Calculated properties

## La2HfO5 (space group Cmcm)
r2SCAN+rVV10 results
computed bandgap energy: 3.85 eV

## TiSi (space group P4/mmm)
HSE results
computed bandgap energy: 0.00 eV
experiment: TiSi (Pnma): band gap = 0 eV (metallic, no gap)